Calculated properties

DFT-HSE06 gives GeSi6C7 in P6_3, no. 173 a calculated E_gap of 3.20 eV.
r2SCAN+rVV10 gives NaSn2Sb2 in R-3m, no. 166 a ΔEf of -0.20 eV/atom.
DFT-r2SCAN gives Mg3Be8Al6GeSiN16 in P3m1, no. 156 a smallest principal effective mass of holes of 1.28 m_e, a m*_DOS,h of 4.87 m_e, a separation ΔE between the top valence band and the next lower band at the hole band edge of 0.00 eV, a closest approach in energy of the top valence band to the next lower band around the VBM of 0.00 eV and a depth of the highest opposite-spin valence state below the valence band maximum of 0.00 eV.
DFT-r2SCAN gives NiAl2O in I-4m2, no. 119 a ΔEf of -1.46 eV/atom.